Q: What does r2SCAN-D4//ωB97X-D3(BJ) give for the product complex of the gas-phase reaction Hf(N(CH3)2)3Cp + Si(OH)(NH2)3 → Hf(OSi(NH2)3)(N(CH3)2)3 + CpH (singlet; second reactant: a molecular model of a silanol on nitride; surface modeled: silicon nitride) (remark: not checked against measurements)?
A: The 298 K enthalpy referenced to the isolated reactants is -44.0 kJ/mol.

Task: estimate the ωB97M-V//ωB97X-D3(BJ) result for an intermediate in the gas-phase exchange of ligands between RhF₆ and Al(CH₃)₃ to give Rh(CH₃)F₅ and Al(CH₃)₂F (quartet, whose only reacting bonds are the old Rh-F and the new Al-F) (remark: not checked against measurements).
Answer: 298 K enthalpy referenced to the isolated reactants -390.8 kJ/mol

Q: What does r2SCAN-D4//ωB97X-D3(BJ) give for the reactant complex of the gas-phase abstraction WOF4 + CH3 → WOF3 + CH3F (doublet) (remark: not checked against measurements; strong spin-orbit coupling is left out)?
A: The 298 K enthalpy referenced to the isolated reactants is -27.5 kJ/mol.

Q: What does PW6B95-D3(BJ)//ωB97X-D3(BJ) give for the reactant complex of the gas-phase abstraction MoH2Cp2 + O → MoHCp2 + OH (triplet) (remark: not checked against measurements)?
A: The 298 K enthalpy referenced to the isolated reactants is -125.3 kJ/mol.

Task: estimate the r2SCAN-D4//ωB97X-D3(BJ) result for the gas-phase HfCl₄·SiH₃OSiOSiH₃ reactant adduct prior to conversion into Hf(SiCl(OSiH₃)₂)Cl₃ (singlet; second reactant: a molecular model of a twofold Si, which is a silylene; surface modeled: silica) (remark: not checked against measurements).
Answer: 298 K enthalpy referenced to the isolated reactants -64.2 kJ/mol

Q: What does PW6B95-D3(BJ)//ωB97X-D3(BJ) give for the reactant complex of the gas-phase oxidative addition Rh(acac)(CO) + H2O → RhH(acac)(OH)(CO) (singlet; acac: acetylacetonate) (remark: not checked against measurements)?
A: The 298 K enthalpy referenced to the isolated reactants is -95.2 kJ/mol.

Q: What does PW6B95-D3(BJ)//ωB97X-D3(BJ) give for the reactant-side complex (gas-phase protolysis, SiHCl₃ + HN(CH₃)₂ → SiCl₃N(CH₃)₂ + H₂) (singlet state) (remark: not checked against measurements)?
A: The 298 K enthalpy referenced to the isolated reactants is -27.7 kJ/mol.

Q: What does r2SCAN-D4//ωB97X-D3(BJ) give for the reactant complex of the gas-phase protolysis MoH2Cp2 + HCOOH → MoH2(HCOO)Cp + CpH (singlet state) (remark: not checked against measurements)?
A: The 298 K enthalpy referenced to the isolated reactants is -39.4 kJ/mol.

Q: What does ωB97M-V//ωB97X-D3(BJ) give for the pre-reaction complex for the gas-phase abstraction reaction YCl₃ + SiH₃ → YCl₂ + SiH₃Cl (in the doublet electronic state) (remark: not checked against measurements)?
A: The 298 K enthalpy referenced to the isolated reactants is -34.1 kJ/mol.

Task: estimate the r2SCAN-D4//ωB97X-D3(BJ) result for the post-reaction complex of the ligand exchange MoOCl₃ + AlH₃ → MoH(O)Cl₂ + AlH₂Cl in the gas phase (in the doublet electronic state) (remark: not checked against measurements).
Answer: 298 K enthalpy referenced to the isolated reactants -200.0 kJ/mol

Q: What does r2SCAN-D4//ωB97X-D3(BJ) give for the reactant complex of the gas-phase protolysis WH2Cp2 + HI → WH2CpI + CpH (singlet state) (remark: not checked against measurements)?
A: The 298 K enthalpy referenced to the isolated reactants is -36.8 kJ/mol.

Task: estimate the PBE0-D3(BJ)//ωB97X-D3(BJ) result for the product complex of the gas-phase reaction HfCpCl3 + Si(NH2)4 → Hf(NH2)CpCl2 + SiCl(NH2)3 (singlet; second reactant: a molecular model of an amino group; surface modeled: silicon nitride) (remark: not checked against measurements).
Answer: 298 K enthalpy referenced to the isolated reactants -95.2 kJ/mol

Q: What does ωB97M-V//ωB97X-D3(BJ) give for the reactant complex of the gas-phase reaction MoOF4 + Si(OOH)(OSiH3)3 → MoO(OOSi(OSiH3)3)F3 + HF (singlet; second reactant: a molecular model of a hydroperoxide; surface modeled: silica) (remark: not checked against measurements)?
A: The 298 K enthalpy referenced to the isolated reactants is -76.8 kJ/mol.

Task: estimate the r2SCAN-D4//ωB97X-D3(BJ) result for the pre-reaction complex for the gas-phase abstraction reaction TaBr₅ + CH₃ → TaBr₄ + CH₃Br (in the doublet electronic state) (remark: not checked against measurements; strong spin-orbit coupling is left out).
Answer: 298 K enthalpy referenced to the isolated reactants -19.9 kJ/mol

Task: estimate the PBE0-D3(BJ)//ωB97X-D3(BJ) result for the post-reaction complex of the ligand exchange Ga(C₂H₅)₃ + SiH₂Cl₂ → Ga(C₂H₅)₂Cl + SiH₂ClCH₂CH₃ in the gas phase (singlet state) (remark: not checked against measurements).
Answer: 298 K enthalpy referenced to the isolated reactants -111.7 kJ/mol

Q: What does PBE0-D3(BJ)//ωB97X-D3(BJ) give for the reactant complex of the gas-phase protolysis Al(CH3)2Cl + HN(CH3)2 → Al(N(CH3)2)(CH3)2 + HCl (singlet) (remark: not checked against measurements)?
A: The 298 K enthalpy referenced to the isolated reactants is -134.0 kJ/mol.